LaRhCuAl2 (space group P4/nmm) was studied in r²SCAN, where its zz component of the La electric-field-gradient tensor in its principal axis system equals -1.81 ×10²¹ V/m², its asymmetry parameter of the electric field gradient at La equals 0.00, its magnitude of the La quadrupole coupling constant equals 9.00 MHz, its highest ν_NQR(La) equals 1.93 MHz, its zz component of the Rh electric-field-gradient tensor in its principal axis system equals 9.07 ×10²¹ V/m² and its asymmetry parameter of the electric field gradient at Rh equals 0.00.